Simulation summary

Formula; System; Theory; Remark; EFS relative to isolated neutral passivated site + NH3(g) [eV]
a Si dangling bond (backed by three Si) near the interface of Al2O3 on Si(001); 0.9 Å into the Si from interface 1, the upper (001) face of Si against Al2O3, total charge 0, reaction: Si-H + NH3 → Si-NH2 + H2; RPBE; "one path at one site in one model; an end point may not be fully relaxed; not checked against measurements"; 1.00
a Si dangling bond (backed by two Si and one O) near the interface of HfO2 on Si(001); 0.4 Å into the Si from interface 1, the upper (001) face of Si against HfO2, total charge 0, reaction: Si-H + NH3 → Si-NH2 + H2; r2SCAN meta-GGA; "one path at one site in one model; the products have a lower arrangement; not checked against measurements"; 0.12